DFT results

- tetragonal intermetallic FeCo₅In₄ (P4/mmm, tetragonal): r2SCAN meta-GGA (ρλ)_max (worst transport axis) 27.9 ×10⁻¹⁶ Ω m², spin polarization of the current 24 %
- monoclinic lithium scandium protactinium sulfide (Li₂ScPaS₄) (P2/m, monoclinic): r2SCAN meta-GGA D(E_F) with spin-orbit interaction 0.40 per eV per atom
- Y4CoPd3 (Pmm2): r2SCAN meta-GGA free-carrier plasma frequency 3.18 eV, √⟨v_F²⟩ 3.61 ×10⁵ m/s, ρλ 19.1 ×10⁻¹⁶ Ω m², minimum plasma frequency 1.31 eV, ω_p,max 4.01 eV, resistivity scaling figure of merit ρλ for the best axis 12.4 ×10⁻¹⁶ Ω m²
- monoclinic C₁₀H₁₀N₂ (P2₁, monoclinic): r2SCAN+rVV10 shifted to the HSE06 gap threshold energy for direct absorption of 1 per micrometer 3.82 eV, calculated absorption onset relative to the band gap 0.02 eV, threshold energy for direct absorption of 10 per micrometer 3.82 eV, direct absorption coefficient at 589 nm 0.00 per μm, ideal solar cell efficiency η (thickness L = 0.5 μm, direct absorption) 0.2 %
- monoclinic C₃₂H₂₈CaO₁₄PbS₄ (C2/m, monoclinic): HSE06 hybrid DFT calculated E_g (direct) 3.62 eV, calculated SOC-corrected band gap 3.55 eV, calculated lowest direct bandgap including spin-orbit interaction 3.59 eV
- tetragonal intermetallic HfNiPt (P4/nmm, tetragonal): r2SCAN meta-GGA density of states at the Fermi level 0.37 per eV per atom
- Cs2ScTe3 (Cmcm): r2SCAN+rVV10 nearest-neighbour Sc–Te distance 2.70 Å, nearest-neighbour Cs–Te distance 3.86 Å
- rhombohedral mercury tin arsenide (HgSn₂As₂) (R3̄m, rhombohedral): r2SCAN+rVV10 Re ε_r at 633 nm wavelength 19, imaginary dielectric function ε_2(633 nm) 19
- Sc6RhIn3 (P21/m): r2SCAN meta-GGA formation enthalpy -0.54 eV/atom
- K3PuV2O8 (P-3m1): r2SCAN meta-GGA magnetization 0.25 T
- orthorhombic titanium silver carbide (Ti₃AgC) (Cmcm, orthorhombic): r2SCAN meta-GGA interband ε_2 at 3 eV 11, interband ε_2 at 5 eV 9.0
- tetragonal intermetallic Nb₂VRu (P4/mmm, tetragonal): r2SCAN meta-GGA volume 15.6 Å3/atom